| compound | space group | functional | remark | enthalpy of mixing ΔH$_{mix}$ from the P63/mcm end members InB$_{2}$N$_{3}$ and InGa$_{2}$N$_{3}$ [meV per atom] |
|---|---|---|---|---|
| hexagonal GaInBN$_{3}$ | P6$_{3}$/m, no. 176 | r2SCAN+rVV10 | doubtful: it includes the strain energy of another functional's geometry | -8.120 |
| hexagonal GaIn$_{2}$B$_{3}$N$_{6}$ | P$\bar{6}$, no. 174 | rev-vdW-DF2 | doubtful: the cell and its end members may not have kept one structure | 101.6 |